Calculated properties

[r2SCAN] low-density amorphous structure of InGaZnO4 at 5.24 grams per cubic centimetre, Ga atom (bonded to 5 O at 1.83 to 2.15 Å), pristine, quenched model 7 (remark: such values missed their lab check; a learned potential made the glass): quadrupole coupling C_Q of ⁷¹Ga = -12.9 MHz, field-gradient asymmetry η = 0.79